First-principles data

compound; symmetry; system; functional; remark; isotropic ³¹P hyperfine coupling constant [MHz]; ³¹P anisotropic hyperfine coupling constant b (A∥ = a + 2b) [MHz]
zincblende gallium phosphide; F-43m; defect pair of a Si dopant on a Ga site and a Si dopant on a Ga site (SiGa–SiGa), charge +1, spin 1/2, about C2v symmetry, nucleus: P with 4 Ga at 2.34 to 2.36 Å, 5.9 Å from the atom with the most spin, mean of 2 alike; PBEsol on HSE06 geometries; "the isotropic part lacks core polarization; in a test radical the isotropic part was over 25% off the all-electron value"; 94.5; 3.55
zincblende indium phosphide; -; Ga dopant on a P site (GaP), charge +3, spin 1/2, about Cs symmetry, nucleus: P with 4 In at 2.51 to 2.58 Å, 4.52 Å from the atom with the most spin, mean of 2 alike; PBEsol on HSE06 geometries; "this charge is never the stable one; the isotropic part lacks core polarization; in a test radical the isotropic part was over 25% off the all-electron value"; 34.9; 16.5